Computed values

Compound; Space group; Theory; Optical dielectric constant (real part, 633 nm); Imaginary part of the dielectric function at 633 nm
V6C3N; R3; r2SCAN; -1.9; 25
Mg12RhZn6; R-3; r2SCAN; -25; 25
LaIrSn; Pnma; r2SCAN; 0.65; 14
AgSn2; I4/mcm; r2SCAN; -27; 27
AuAlTe; C2/m; r2SCAN+rVV10; 9.5; 11
Ca4Ni3Zn; Pmm2; r2SCAN; -3.2; 14
La8Ga2Bi; C2/m; r2SCAN; -7.9; 24
NbWB2; Amm2; r2SCAN; -1.0; 18
Ga3Al; Cmmm; r2SCAN; -63; 15
SrY2Ge2; P4/mbm; r2SCAN; 7.2; 16
shandite-type Ni3Tl2S2; -; r2SCAN; 0.76; 12
Y3Au4Ga2; C2/m; r2SCAN; -5.8; 13
BaAgGe2; Cmcm; r2SCAN; 2.7; 14
HfBe5; P6/mmm; r2SCAN; 4.1; 19
Ca3Rh4Ge4; Immm; r2SCAN; -4.3; 18
Au3ZrTe4; P-43m; r2SCAN+rVV10; 14; 3.8
platinum (Pt); P6_3/mmc; r2SCAN; -24; 20
ordered Ti2Ga0.5Al0.5; P4/mmm; r2SCAN; -2.0; 25
MnNi3Zn2; P4/mmm; r2SCAN; -5.8; 15
Ni2Sn5; C2/c; r2SCAN; -14; 35
Hf3Zr4P8; C2/m; r2SCAN; 1.2; 12
La2Pd6Sb3; P-62m; r2SCAN; -0.93; 20
Ti3CoBe8; R3m; r2SCAN; 2.9; 28
TaPd12In3; P4/mmm; r2SCAN; -12; 36
DyPdSn; Pnma; r2SCAN; 0.33; 14
Ca3Cu2Sb3; Cmcm; r2SCAN; 9.4; 10
Zr2VZnN; P4/mmm; r2SCAN; 8.1; 29
Sc2NiB6; Pbam; r2SCAN; 3.8; 15
Ti4N3; I4/mmm; r2SCAN; -5.0; 17
YZnAlGe2; P3m1; r2SCAN; 9.9; 16
YNi2Al; P63/mmc; r2SCAN; -2.2; 15
Hf4C2As; Cmcm; r2SCAN; 0.82; 15